| compound | space group | system | theory | remark | result |
|---|---|---|---|---|---|
| (100) HgAg₂GeSe₄ surface | I4̄2m, no. 121 | 14.7 Å slab | r²SCAN | - | surface energy 0.40 J/m² |
| SrTa₂O₆ (strontium metatantalate) | P4/mmm, no. 123 | niobium substituting for tantalum (Nb_Ta), 1 of 8 replaced | r²SCAN | doubtful | substitution energy 0.80 eV |